First-principles data

rhombohedral InBPSb [R3m], -0.5% uniaxial strain along [0001] | PBEsol on HSE06 bands+SOC (remark: doubtful) | μ<sub>h</sub> along the stress axis at room temperature: 382.9 cm²/(V s)